DFT results

Compound  Case  Functional  Remark  Result
the aqueous cleavage of the Si-N bond of Si(NH2)2(OH)-N(SiH3)2 (a cluster model of silicon nitride) by HF  3 further explicit waters, etchant at 1 mol/L, an alternative to the lowest path found, associative path  PBE0-D3(BJ)/SMD//B3LYP-D4  this method missed its lab check; ωB97M-V's Si-N barriers are far below those from measured etch rates  maximum Gibbs energy rise from the reactants or any minimum to a later transition state at 25 °C 82.2 kJ/mol
aqueous cleavage of the Ge-Si bond of Ge(OSiH3)2(SiH3)-SiH3 (a cluster model of SiGe under its native oxide) by HF  explicit solvation by 3 further H2O, 1 mol dm⁻³ etchant, by an associative mechanism  PBE0-D3(BJ)/SMD//B3LYP-D4  this method missed its lab check; ωB97M-V's barriers for Ge and SiGe are far above those from measured etch rates  maximum Gibbs energy rise from the reactants or any minimum to a later transition state at 25 °C 154.4 kJ/mol; log10 of the reaction rate per bond in 1/s from the Eyring equation at 25 °C with 1 M etchant -14.3
cleavage of the Ge–O bond by aqueous HF2⁻ in the Ge(OH)2F-OGe(OH)3 cluster model of GeO2  explicit solvation by 3 further H2O, 1 mol dm⁻³ etchant, by an associative mechanism  ωB97M-V/C-PCM//B3LYP-D4  this method missed its lab check  maximum Gibbs energy rise from the reactants or any minimum to a later transition state at 25 °C 42.0 kJ/mol; log10 of the reaction rate per bond in 1/s from the Eyring equation at 25 °C with 1 M etchant 5.4
the aqueous cleavage of the Si-H bond of SiF3-H by HF2⁻  3 further explicit waters, etchant at 1 mol/L, associative path  PBE0-D3(BJ)/SMD//B3LYP-D4  this method missed its lab check; rough, as its top isn't a saddle  maximum Gibbs energy rise from the reactants or any minimum to a later transition state at 25 °C 32.4 kJ/mol; log10 of the reaction rate per bond in 1/s from the Eyring equation at 25 °C with 1 M etchant 7.1
cleavage of the Ti–O bond by aqueous OH⁻ in the TiF3-OTi(OH)3 cluster model of TiO2  extra explicit H2O: 3, etchant: 1 mol/L, reaction type: hydrolysis  LC-ωPBE-D3(BJ)/SMD//B3LYP-D4  this method missed its lab check; the metal has fewer neighbors than in many solids, so may react far more easily than its film; the metal may hold too few waters; ωB97M-V's barriers on metals are below measured ones; forms with a further bridge, which can be much lower, were left out  maximum Gibbs energy rise from the reactants or any minimum to a later transition state at 25 °C 44.7 kJ/mol; log10 of the reaction rate per bond in 1/s from the Eyring equation at 25 °C with 1 M etchant 5.0
HF-mediated Si–N bond breaking with H3O⁺ participation in the Si(NH2)3-NHSiH3 cluster model of SiN_x in aqueous media  with 3 extra waters treated explicitly, 1 mol L⁻¹ preassembled etchant, via an associative path other than the lowest path identified  r²SCAN-D4/SMD//B3LYP-D4  this method missed its lab check; ωB97M-V's Si-N barriers are far below those from measured etch rates  maximum Gibbs energy rise from the reactants or any minimum to a later transition state at 25 °C 59.6 kJ/mol
the aqueous cleavage of the Si-N bond of SiF-NH at a corner of the cage Si4(NH)6, whose other corners bear H (a cluster model of silicon nitride) by water (helped by H3PO4)  3 further explicit waters, etchant at 1 mol/L, associative path  r²SCAN-D4/SMD//B3LYP-D4  this method missed its lab check; ωB97M-V's Si-N barriers are far below those from measured etch rates  maximum Gibbs energy rise from the reactants or any minimum to a later transition state at 25 °C 21.8 kJ/mol; log10 of the reaction rate per bond in 1/s from the Eyring equation at 25 °C with 1 M etchant 9.0
Ge–H bond cleavage in GeH3-H by OH⁻ in aqueous solution  3 additional explicit waters, etchant concentration 1 mol/L, direct mechanism with no adduct formation, alternative to the lowest-energy path located  LC-ωPBE-D3(BJ)/SMD//B3LYP-D4  this method missed its lab check; ωB97M-V's barriers for Ge and SiGe are far above those from measured etch rates  maximum Gibbs energy rise from the reactants or any minimum to a later transition state at 25 °C 141.0 kJ/mol
Sc-O bond breaking by H3PO4(aq) in Sc2O3 modeled as a Sc(OH)2(H2O)-OSc(OH)2(H2O) cluster  microsolvated by 3 extra waters, 1 mol/L etchant, metal binds the entering ligand first  ωB97M-V/C-PCM//B3LYP-D4  this method missed its lab check; the metal has fewer neighbors than in many solids, so may react far more easily than its film; the metal may hold too few waters; ωB97M-V's barriers on metals are below measured ones; forms with a further bridge, which can be much lower, were left out  maximum Gibbs energy rise from the reactants or any minimum to a later transition state at 25 °C 68.2 kJ/mol; log10 of the reaction rate per bond in 1/s from the Eyring equation at 25 °C with 1 M etchant 0.9
reaction Si(OH)3-OGa(OH)2(H2O) + OH⁻ (aqueous Si–O cleavage, Ga silicate cluster model)  explicit solvation by 3 further H2O, 1 mol dm⁻³ etchant, by an associative mechanism  r²SCAN-D4/SMD//B3LYP-D4  this method missed its lab check; the metal has fewer neighbors than in many solids, so may react far more easily than its film; the metal may hold too few waters; forms with a further bridge, which can be much lower, were left out  maximum Gibbs energy rise from the reactants or any minimum to a later transition state at 25 °C 97.1 kJ/mol; log10 of the reaction rate per bond in 1/s from the Eyring equation at 25 °C with 1 M etchant -4.2
the aqueous cleavage of the Si-O bond of SiF3-OSi(OH)3 (a cluster model of SiO2) by water (helped by H2PO4⁻)  3 further explicit waters, etchant at 1 mol/L, a second alternative to the lowest path found, associative path  ωB97M-V/SMD//B3LYP-D4  this method missed its lab check; the vibrations don't confirm a saddle  maximum Gibbs energy rise from the reactants or any minimum to a later transition state at 25 °C 53.8 kJ/mol
aqueous cleavage of the Si-H bond of Si(OSiH3)3-H (a cluster model of silicon's native oxide) by F⁻ with NH4⁺  explicit solvation by 3 extra waters, 1 molar etchant in preassociated form, associative channel  ωB97M-V/SMD//B3LYP-D4  this method missed its lab check; B3LYP-D4 and ωB97M-V disagree, so the saddle may be misplaced  maximum Gibbs energy rise from the reactants or any minimum to a later transition state at 25 °C 77.5 kJ/mol; log10 k (Eyring, per bond, k in s⁻¹, 25 °C, 1 M preassociated etchant) -0.8
the aqueous oxidation of the Ge-Si bond of Ge(SiH3)(OH)2-SiH3 (a cluster model of SiGe) by H2O2 with H3O⁺  3 further explicit waters, etchant at 1 mol/L, its parts already together, multistep oxidation  ωB97M-V/SMD//B3LYP-D4  this method missed its lab check; ωB97M-V's barriers for Ge and SiGe are far above those from measured etch rates  maximum Gibbs energy rise from the reactants or any minimum to a later transition state at 25 °C 82.9 kJ/mol; log10 k (Eyring, per bond, k in s⁻¹, 25 °C, 1 M preassociated etchant) -1.7
aqueous cleavage of the Si-N bond of Si(NH2)3-NH2 (a cluster model of silicon nitride) by acetic acid  1 M etchant, 3 more waters treated explicitly, associative channel, distinct from the lowest-lying path found  LC-ωPBE-D3(BJ)/SMD//B3LYP-D4  this method missed its lab check; ωB97M-V's Si-N barriers are far below those from measured etch rates  maximum Gibbs energy rise from the reactants or any minimum to a later transition state at 25 °C 23.3 kJ/mol
water-induced splitting of the Si–N linkage of Si(NH2)3-NH2 (a molecular model of silicon nitride) in aqueous media  model with 3 extra explicit waters, reacting associatively in pure water  ωB97M-V/C-PCM//B3LYP-D4  this method missed its lab check; ωB97M-V's Si-N barriers are far below those from measured etch rates  maximum Gibbs energy rise from the reactants or any minimum to a later transition state at 25 °C 78.3 kJ/mol; per-bond log10 TST rate (rate in s⁻¹) in water alone at T = 25 °C -0.9
the aqueous cleavage of the Si-O bond of SiF2-O in the ring SiF2O(SiH2O) (a cluster model of strained SiO2) by HF2⁻  3 further explicit waters, etchant at 1 mol/L, associative path  ωB97M-V/SMD//B3LYP-D4  this method missed its lab check  maximum Gibbs energy rise from the reactants or any minimum to a later transition state at 25 °C 35.3 kJ/mol; log10 of the reaction rate per bond in 1/s from the Eyring equation at 25 °C with 1 M etchant 6.6